Computed values

crystal	space group	case	method	result
ordered TiGa0.5Al0.5(110) slab	P4/mmm	t_film = 6.0 Å	DFT-PBEsol	WF 4.11 eV
ordered In1.5Al0.5O3	Cm	-	DFT-r2SCAN	volume 12.1 Å³ per atom